First-principles data

* AlAs [F$\bar{4}$3m], tensile loading in the [221] direction, uniaxial stress state: r²SCAN strain energy (at 15% tensile strain) 164.5 meV/atom, strain energy (at 17.5% tensile strain) 212.6 meV/atom, strain energy (at 20% tensile strain) 262.4 meV/atom, strain energy (at 22.5% tensile strain) 311.7 meV/atom
* LiF [Fm$\bar{3}$m], (110)[1$\bar{1}$0] shear loading, all other σ$_{ij}$ = 0: r²SCAN (remark: past the first instability in r2SCAN) strain energy (at 14% shear strain) 21.1 meV/atom, strain energy (at 17.5% shear strain) 31.5 meV/atom, strain energy (at 21% shear strain) 42.8 meV/atom, strain energy (at 24.5% shear strain) 54.5 meV/atom, strain energy (at 28% shear strain) 66.3 meV/atom, strain energy (at 31.5% shear strain) 77.9 meV/atom